Computed values

Crystal  Symmetry  Case  Functional  Lowest zone-center optical phonon frequency (negative if imaginary) [cm⁻¹]  Average lattice thermal conductivity at room temperature [W/(m·K)]  in-plane (⊥ c) lattice thermal conductivity at room temperature [W/(m·K)]  κL along the c axis at room temperature [W/(m·K)]  Direction-averaged lattice contribution to the thermal conductivity at room temperature with every element isotopically pure [W/(m·K)]
AlBAs2  P-4m2  pressurized to 2 GPa  PBEsol  112.7  81.46  89.47  65.45  82.60